vdW-DF-cx predicts that PbCaS₂ [P4/mmm, no. 123] has a formation enthalpy of -1.42 eV per atom.
DFT (r2SCAN) gives Ir2TaGa [I4/mmm] a formation enthalpy of -0.66 eV per atom.
DFT (r2SCAN) predicts that Ag₇Mg [P4/mmm, no. 123] has a formation enthalpy of -0.04 eV per atom.
r2SCAN+rVV10 gives Na₆P₂O₅S₃ [P1, no. 1] a formation enthalpy of -1.89 eV per atom.
DFT (r2SCAN) predicts that NbPO₅ [Pc, no. 7] (spin polarization neglected) has a formation enthalpy of -2.65 eV per atom.
DFT (r2SCAN) gives Al₃Ir₄Mg [I4/mmm, no. 139] a formation enthalpy of -0.95 eV per atom.
DFT (r2SCAN) gives CrB-type NbB [Cmcm, no. 63] a formation enthalpy of -0.86 eV per atom.
DFT (r2SCAN) gives B2 AuYb a formation enthalpy of -0.92 eV per atom.
DFT (r2SCAN) predicts that Ti₄La₄SrO₁₅ [P3c1, no. 158] has a formation enthalpy of -3.60 eV per atom.
DFT (r2SCAN) gives RbBaCuZrO4 [P4/nmm] a formation enthalpy of -2.57 eV per atom.
DFT (r2SCAN) gives ScTl₂KCl₆ [Fm3̄m, no. 225] a formation enthalpy of -1.88 eV per atom.
DFT (r2SCAN) gives Ni₂CeBaP₂ [P3̄m1, no. 164] a formation enthalpy of -1.09 eV per atom.
r2SCANh gives CsF₃ [R3̄m, no. 166] a formation enthalpy of -1.52 eV per atom.
DFT (r2SCAN) predicts that Ba₃Ge₂S [Cmmm, no. 65] has a formation enthalpy of -1.24 eV per atom.
DFT (r2SCAN) gives Hf₃P [I4̄, no. 82] a formation enthalpy of -0.85 eV per atom.
DFT (r2SCAN) predicts that CuTiH [P4/nmm, no. 129] has a formation enthalpy of -0.30 eV per atom.